Calculated properties

Compound  Symmetry  Case  Theory  Remark  Segregation energy to the dislocation for charge state 0, sign chosen so that positive means attraction [eV]
cubic elemental silicon (Si)  Fd3̄m  substitutional Ti on the Si site at the Lomer dislocation core, Burgers vector 1/2⟨110⟩, line along ⟨110⟩, glide plane (001), core structure: 5/7 ring, one defect per 15.4 Å of line  HSE06 on r2SCAN geometries  the same calculation in r2SCAN missed its lab check; the crystal between the cell's cores is strongly sheared  1.29